Simulation summary

crystal, space group, case, method, remark, vacuum work function [eV], experimental value
monoclinic NiFe, P2/m, "(001) face, film thickness 22.6 Å", DFT (PBE), -, 4.85, -
PtPdZn2, Pmmm, "(110) surface, 4.4 Å film", DFT (PBEsol), -, 4.80, -
Ta2AsP, Imm2, "(010) surface, 8.5 Å film", DFT (PBEsol), -, 4.77, -
monoclinic MoP2, C2/m, "(100) face, film thickness 3.7 Å", DFT (PBE), -, 4.63, -
MnP-type PtSi, -, "(010) face, film thickness 7.3 Å", r2SCAN+rVV10, -, 5.01, PtSi (Pnma): work function 5.4 eV (approximate mid-value of reported values)
orthorhombic Zr4CrN5, Immm, "(010) face, film thickness 6.8 Å", DFT (PBEsol), -, 2.71, -
hexagonal MoSi2, -, "(11-20) face, film thickness 6.1 Å", DFT (PBE), -, 4.26, MoSi2 (I4/mmm): work function 4.73 eV
monoclinic Pt3Au, C2/c, "(001) face, film thickness 9.1 Å", DFT (PBE), -, 5.54, -
C54 TiGe2, Fddd, "(100) surface, 3.7 Å film", BLYP, -, 3.52, -
orthorhombic NbSn2, Fddd, "(010) face, film thickness 9.8 Å", DFT (r2SCAN), -, 3.94, -
orthorhombic LaBi2, Cmce, "(110) face, film thickness 6.9 Å", DFT (r2SCAN), -, 3.70, -
TiSi2, -, "slab cut parallel to the (001) plane, about 11 Å thick, with zirconium in place of the outermost titanium", DFT (PBEsol), -, 3.37, -
tetragonal PbSn4Se5, I4/mmm, "(100) face, film thickness 6.3 Å", DFT (PBEsol), -, 4.23, -
CoNiGeSi, Pmc21, "(010) surface, 5.9 Å film", DFT (PBEsol), -, 4.38, -
tetragonal HfCoNiSi2, I-4m2, "(100) face, film thickness 7.4 Å", AM05, "doubtful: the cells may differ in a second way, such as a distortion that only some of them made, so their differences needn't come from the stated change", 4.16, -
W3Mo2, Fmmm, "(010) surface, 6.8 Å film", DFT (PBEsol), -, 4.65, -